Simulation summary

## adsorbate-free Ge(001)-(2×1) strained biaxially by −1.5% in the surface plane, reaction SiH4(g) → SiH3* + H* (dissociative adsorption) at the two atoms of one dimer (bare Ge and bare Ge), 2.48 nm² cell
transition-state theory on HSE06-D3(BJ)//r2SCAN+rVV10 results
remark: r2SCAN+rVV10 missed its lab check on barriers
log10 of the gas-surface reaction rate in s⁻¹ per free site at a reactant gas pressure of 1 Torr and 300 °C: 1.0
log10 of the gas-surface reaction rate in s⁻¹ per free site at a reactant gas pressure of 1 Torr and 400 °C: 1.3
log10 of the gas-surface reaction rate in s⁻¹ per free site at a reactant gas pressure of 1 Torr and 500 °C: 1.6
lg(k/s⁻¹), adsorbed state → TS, at 300 °C: 6.6
lg(k/s⁻¹), adsorbed state → TS, at 400 °C: 7.4
lg(k/s⁻¹), adsorbed state → TS, at 500 °C: 8.1

## hydrogen-covered (111) surface of silicon, reaction SiCl4(g) + H* → SiCl3* + HCl(g) (exchange with a surface group; the two bonds swap partners) at a surface Si atom, 1.15 nm² cell
transition-state theory on rev-vdW-DF2//r2SCAN+rVV10 results
remark: not checked against measurements
log10 of the pseudo-first-order rate constant (s⁻¹) for reaction of a free site with the gas at 1 Torr and 400 °C: -13.4
log10 of the pseudo-first-order rate constant (s⁻¹) for reaction of a free site with the gas at 1 Torr and 600 °C: -9.6
log10 of the pseudo-first-order rate constant (s⁻¹) for reaction of a free site with the gas at 1 Torr and 800 °C: -7.2
log10 of the pseudo-first-order rate constant (s⁻¹) for reaction of a free site with the gas at 1 Torr and 1000 °C: -5.5
log10(k_f/s⁻¹) at 400 °C starting from the adsorbed pre-reaction complex: -4.6
log10(k_f/s⁻¹) at 600 °C starting from the adsorbed pre-reaction complex: -0.5

## 4H-SiC(0001), with one H on each top Si atom, reaction Si-H* + Si2Cl6 → Si-Si(SiCl3)Cl2* + HCl (ligand exchange on a hydrogen-ended surface; SiCl3 = trichlorosilyl), 0.98 nm² cell
transition-state theory on r2SCAN+rVV10 results
remark: not checked against measurements; on the hexagonally stacked one of this polytype's two terraces
log10 of the pseudo-first-order rate constant (s⁻¹) for reaction of a free site with the gas at 1 Torr and 100 °C: -41.7
log10 of the pseudo-first-order rate constant (s⁻¹) for reaction of a free site with the gas at 1 Torr and 200 °C: -32.7
log10 of the pseudo-first-order rate constant (s⁻¹) for reaction of a free site with the gas at 1 Torr and 300 °C: -26.8
log10 of the pseudo-first-order rate constant (s⁻¹) for reaction of a free site with the gas at 1 Torr and 400 °C: -22.6
log10(k_f/s⁻¹) at 100 °C starting from the adsorbed pre-reaction complex: -33.7
log10(k_f/s⁻¹) at 200 °C starting from the adsorbed pre-reaction complex: -23.9

## amorphous Si3N4 with surface concentrations [F] = 4.3 nm⁻² and [NH] = 4.3 nm⁻², etch step (*N)2SiF2 + CHF3(g) → (*N)SiF3 + *N(CHF2) (CHF3 breaking the Si-N back bond; once the site has reacted with 1 HF), at the Si that starts bonded to F at 1.58, F at 1.58, N at 1.72 and N at 1.74 Å, whose 1.72 Å bond breaks, 1.16 nm² cell
transition-state theory on RPBE//r2SCAN+rVV10 results
remark: r2SCAN+rVV10 missed its lab check on barriers; its edge-sharing tetrahedra may be unusually reactive; one patch of a glass that a learned potential made; one site of one small amorphous model; the surface is metastable, as it has a lower form
log₁₀[r(1 Torr, 25 °C)/s⁻¹] for reaction from the gas phase (r per free site): -51.9
log₁₀[r(1 Torr, 250 °C)/s⁻¹] for reaction from the gas phase (r per free site): -28.8
log₁₀[r(1 Torr, 600 °C)/s⁻¹] for reaction from the gas phase (r per free site): -16.2

## α-cristobalite SiO2(101) with 4.9 single silanols per nm², etch step (*O)3Si(OH) + H3PO4(g) → (*O)2Si(OH)(OPO(OH)2) + *OH (H3PO4 breaking the Si-O back bond), 1.63 nm² cell
transition-state theory on HSE06-D3(BJ)//r2SCAN+rVV10 with a CCSD(T) cluster correction results
remark: r2SCAN+rVV10 missed its lab check on barriers
log₁₀[r(1 Torr, 250 °C)/s⁻¹] for reaction from the gas phase (r per free site): -1.8
log₁₀[r(1 Torr, 600 °C)/s⁻¹] for reaction from the gas phase (r per free site): -1.3
log₁₀[k(25 °C)/s⁻¹] for reaction from the adsorbed complex: -11.0
log₁₀[k(250 °C)/s⁻¹] for reaction from the adsorbed complex: -1.1
log₁₀[k(600 °C)/s⁻¹] for reaction from the adsorbed complex: 4.2

## clean Si0.5Ge0.5(001)-(2×1) surface, pseudomorphically strained to Si (−2.0% strain), reaction AsH3(g) → AsH2* + H* (dissociative adsorption) at the two atoms of one dimer (bare Si and bare Si), 2.36 nm² cell
transition-state theory on HSE06-D3(BJ)//r2SCAN+rVV10 results
remark: r2SCAN+rVV10 missed its lab check on barriers; one random arrangement of the alloy
log10 of the gas-surface reaction rate in s⁻¹ per free site at a reactant gas pressure of 1 Torr and 800 °C: 4.4
log10 of the gas-surface reaction rate in s⁻¹ per free site at a reactant gas pressure of 1 Torr and 1000 °C: 4.1
lg(k/s⁻¹), adsorbed state → TS, at 400 °C: 6.8
lg(k/s⁻¹), adsorbed state → TS, at 600 °C: 8.1
lg(k/s⁻¹), adsorbed state → TS, at 800 °C: 9.0
lg(k/s⁻¹), adsorbed state → TS, at 1000 °C: 9.5

## monoclinic HfO2(-111) chlorinated to 2.3 terminal and 6.9 bridging Cl per square nanometre, etch step *HfCl3 + HCl(g) → *HfCl3-Cl + H (on 1 O) (HCl splitting its H-Cl bond), 1.31 nm² cell
transition-state theory on r2SCAN+rVV10 results
remark: not checked against measurements; includes the strain of a crowded layer
log10 of the rate of passing over the activation barrier in s⁻¹ per available site, gas reactant at 1 Torr, 25 °C: -17.6
log10 of the rate of passing over the activation barrier in s⁻¹ per available site, gas reactant at 1 Torr, 250 °C: -9.1
log10 of the rate of passing over the activation barrier in s⁻¹ per available site, gas reactant at 1 Torr, 600 °C: -4.5
log10 of the rate coefficient in s⁻¹ for crossing the activation barrier from the adsorbed state, 25 °C: -12.5
log10 of the rate coefficient in s⁻¹ for crossing the activation barrier from the adsorbed state, 250 °C: -2.3
log10 of the rate coefficient in s⁻¹ for crossing the activation barrier from the adsorbed state, 600 °C: 3.1

## hydroxylated monoclinic ZrO2(-111), with 4.5 bridging OH per nm², reaction O-Zr(NMe2)3* + H2O → O-Zr(NMe2)2(OH)* + HNMe2 (co-reactant's ligand exchange; following O-H* + Zr(NMe2)4 → O-Zr(NMe2)3* + HNMe2; the grafted Zr is bonded to two O of the surface), 1.33 nm² cell
transition-state theory on HSE06-D3(BJ)//r2SCAN+rVV10 results
remark: r2SCAN+rVV10 missed its lab check on barriers; a higher saddle may lie on the way; the barrier may be largely the molecule's release from another site
log10 of the gas-surface reaction rate in s⁻¹ per free site at a reactant gas pressure of 1 Torr and 300 °C: 0.6
log10 of the gas-surface reaction rate in s⁻¹ per free site at a reactant gas pressure of 1 Torr and 400 °C: 0.8
lg(k/s⁻¹), adsorbed state → TS, at 100 °C: -3.6
lg(k/s⁻¹), adsorbed state → TS, at 200 °C: -0.2
lg(k/s⁻¹), adsorbed state → TS, at 300 °C: 2.0
lg(k/s⁻¹), adsorbed state → TS, at 400 °C: 3.5

## bare CoSi2(111), ending in a Si-Co-Si trilayer, etch step SF6(g) → 3 F (each on 1 Si) + SF3 (near the surface, with no covalent bond to it), where the SF3 is held as a cation (SF6 breaking its S-F bond), 1.10 nm² cell
transition-state theory on rev-vdW-DF2//r2SCAN+rVV10 results
remark: not checked against measurements
log10 of the rate of passing over the activation barrier in s⁻¹ per available site, gas reactant at 1 Torr, 25 °C: -0.9
log10 of the rate of passing over the activation barrier in s⁻¹ per available site, gas reactant at 1 Torr, 250 °C: 1.0
log10 of the rate of passing over the activation barrier in s⁻¹ per available site, gas reactant at 1 Torr, 600 °C: 2.3
log10 of the rate coefficient in s⁻¹ for crossing the activation barrier from the adsorbed state, 25 °C: 7.2
log10 of the rate coefficient in s⁻¹ for crossing the activation barrier from the adsorbed state, 250 °C: 9.8

## Si0.25Ge0.75(001) 2×1 surface with spectator H adatoms away from the reaction site, reaction Si2H6(g) → SiH3* + SiH3* (dissociative adsorption) at the two atoms of one dimer (bare Si and bare Si), 2.51 nm² cell
transition-state theory on r2SCAN+rVV10 results
remark: this method missed its lab check on barriers; one random arrangement of the alloy
log10 of the gas-surface reaction rate in s⁻¹ per free site at a reactant gas pressure of 1 Torr and 300 °C: 0.7
log10 of the gas-surface reaction rate in s⁻¹ per free site at a reactant gas pressure of 1 Torr and 400 °C: 0.9
log10 of the gas-surface reaction rate in s⁻¹ per free site at a reactant gas pressure of 1 Torr and 500 °C: 1.0
lg(k/s⁻¹), adsorbed state → TS, at 300 °C: 8.2
lg(k/s⁻¹), adsorbed state → TS, at 400 °C: 8.8
lg(k/s⁻¹), adsorbed state → TS, at 500 °C: 9.3

## surface-fluorinated bixbyite In2O3(111) (F coverage: 3.4 atoms/nm²), ligand transfer F* + SiHCl(CH3)2 → Cl* + SiHF(CH3)2, which hands Cl to a top In atom (originally bonded to 3 O and 3 F), 1.78 nm² cell
transition-state theory on HSE06-D3(BJ)//r2SCAN+rVV10 results
remark: r2SCAN+rVV10 missed its lab check on barriers
log10 of the rate of passing over the activation barrier in s⁻¹ per available site, gas reactant at 1 Torr, 150 °C: -2.9
log10 of the rate of passing over the activation barrier in s⁻¹ per available site, gas reactant at 1 Torr, 250 °C: -2.2
log10 of the rate of passing over the activation barrier in s⁻¹ per available site, gas reactant at 1 Torr, 350 °C: -1.8
log10 of the rate coefficient in s⁻¹ for crossing the activation barrier from the adsorbed state, 150 °C: 2.9
log10 of the rate coefficient in s⁻¹ for crossing the activation barrier from the adsorbed state, 250 °C: 4.6
log10 of the rate coefficient in s⁻¹ for crossing the activation barrier from the adsorbed state, 350 °C: 5.8

## (010)-oriented β-Ga2O3 with a hydroxylated surface, 5.8 terminal and 5.8 bridge-bonded OH per nm², reaction (O)2GaEt* + H2O → (O)2Ga(OH)* + C2H6 (co-reactant's ligand exchange; following O-H* + GaEt3 → O-GaEt2* + C2H6 and then O-H* + O-GaEt2* → (O)2GaEt* + C2H6; the grafted Ga is bonded to two O and two OH of the surface), 1.37 nm² cell
transition-state theory on rev-vdW-DF2//r2SCAN+rVV10 results
remark: r2SCAN+rVV10 missed its lab check on barriers; a higher saddle may lie on the way; the barrier may be largely the molecule's release from another site
log10 of the gas-surface reaction rate in s⁻¹ per free site at a reactant gas pressure of 1 Torr and 200 °C: -2.6
log10 of the gas-surface reaction rate in s⁻¹ per free site at a reactant gas pressure of 1 Torr and 300 °C: -1.9
log10 of the gas-surface reaction rate in s⁻¹ per free site at a reactant gas pressure of 1 Torr and 400 °C: -1.4
lg(k/s⁻¹), adsorbed state → TS, at 100 °C: -4.6
lg(k/s⁻¹), adsorbed state → TS, at 200 °C: -1.0
lg(k/s⁻¹), adsorbed state → TS, at 300 °C: 1.4

## fluorinated wurtzite ZnO(10-10), with 11.9 F per nm², ligand transfer F* + SiHCl(CH3)2 → H* + SiFCl(CH3)2, which hands H to a top Zn atom (originally bonded to 4 F and 1 O), 1.34 nm² cell
transition-state theory on r2SCAN+rVV10 results
remark: this method missed its lab check on barriers; other bonds change too; the surface is metastable, as it has a lower form
log10 of the rate of passing over the activation barrier in s⁻¹ per available site, gas reactant at 1 Torr, 150 °C: 0.4
log10 of the rate of passing over the activation barrier in s⁻¹ per available site, gas reactant at 1 Torr, 250 °C: 0.4
log10 of the rate of passing over the activation barrier in s⁻¹ per available site, gas reactant at 1 Torr, 350 °C: 0.4
log10 of the rate coefficient in s⁻¹ for crossing the activation barrier from the adsorbed state, 150 °C: 5.6
log10 of the rate coefficient in s⁻¹ for crossing the activation barrier from the adsorbed state, 250 °C: 6.9
log10 of the rate coefficient in s⁻¹ for crossing the activation barrier from the adsorbed state, 350 °C: 7.8

## non-crystalline Al2O3 with 7.2 F atoms per square nanometre, ligand transfer F* + SiHCl(CH3)2 → H* + SiFCl(CH3)2, which hands H to a top Al atom (originally bonded to 2 O and 2 F), 1.11 nm² cell
transition-state theory on r2SCAN+rVV10 results
remark: this method missed its lab check on barriers; one patch of a glass that a learned potential made; the barrier may be largely the molecule's release from another site; the surface is metastable, as it has a lower form
log10 of the rate of passing over the activation barrier in s⁻¹ per available site, gas reactant at 1 Torr, 150 °C: -4.6
log10 of the rate of passing over the activation barrier in s⁻¹ per available site, gas reactant at 1 Torr, 250 °C: -3.7
log10 of the rate of passing over the activation barrier in s⁻¹ per available site, gas reactant at 1 Torr, 350 °C: -3.1
log10 of the rate coefficient in s⁻¹ for crossing the activation barrier from the adsorbed state, 150 °C: -1.7
log10 of the rate coefficient in s⁻¹ for crossing the activation barrier from the adsorbed state, 250 °C: 1.0
log10 of the rate coefficient in s⁻¹ for crossing the activation barrier from the adsorbed state, 350 °C: 2.8

## clean Si(001)-2×1 with one As atom at the nearest top-layer site of the same type, not bonded to the site, reaction SiH2Cl2(g) → SiHCl2* + H* (dissociative adsorption) at the two atoms of one dimer (bare Si and bare Si), 2.36 nm² cell
transition-state theory on RPBE//r2SCAN+rVV10 results
remark: r2SCAN+rVV10 missed its lab check on barriers
log10 of the gas-surface reaction rate in s⁻¹ per free site at a reactant gas pressure of 1 Torr and 400 °C: -2.3
log10 of the gas-surface reaction rate in s⁻¹ per free site at a reactant gas pressure of 1 Torr and 600 °C: -1.4
log10 of the gas-surface reaction rate in s⁻¹ per free site at a reactant gas pressure of 1 Torr and 800 °C: -0.8
log10 of the gas-surface reaction rate in s⁻¹ per free site at a reactant gas pressure of 1 Torr and 1000 °C: -0.4

## clean Si0.75Ge0.25(001)-(2×1) surface, pseudomorphically strained to Si (−1.0% strain), reaction PH3(g) → PH2* + H* (dissociative adsorption) at the two atoms of one dimer (bare Si and bare Si), 2.36 nm² cell
transition-state theory on HSE06-D3(BJ)//r2SCAN+rVV10 results
remark: r2SCAN+rVV10 missed its lab check on barriers; one random arrangement of the alloy
log10 of the gas-surface reaction rate in s⁻¹ per free site at a reactant gas pressure of 1 Torr and 1000 °C: 4.5
lg(k/s⁻¹), adsorbed state → TS, at 400 °C: 5.9
lg(k/s⁻¹), adsorbed state → TS, at 600 °C: 7.4
lg(k/s⁻¹), adsorbed state → TS, at 800 °C: 8.4
lg(k/s⁻¹), adsorbed state → TS, at 1000 °C: 9.1

## bare a-InGaZnO4, etch step CHF3(g) → CHF2 (on 1 O) + F (on 1 Ga) (CHF3 breaking its C-F bond), 1.16 nm² cell
transition-state theory on rev-vdW-DF2//r2SCAN+rVV10 results
remark: not checked against measurements; a lower path may exist; one patch of a glass that a learned potential made
log10 of the rate of passing over the activation barrier in s⁻¹ per available site, gas reactant at 1 Torr, 25 °C: -20.1
log10 of the rate of passing over the activation barrier in s⁻¹ per available site, gas reactant at 1 Torr, 250 °C: -10.4
log10 of the rate of passing over the activation barrier in s⁻¹ per available site, gas reactant at 1 Torr, 600 °C: -5.0
log10 of the rate coefficient in s⁻¹ for crossing the activation barrier from the adsorbed state, 25 °C: -17.7
log10 of the rate coefficient in s⁻¹ for crossing the activation barrier from the adsorbed state, 250 °C: -4.6
log10 of the rate coefficient in s⁻¹ for crossing the activation barrier from the adsorbed state, 600 °C: 2.5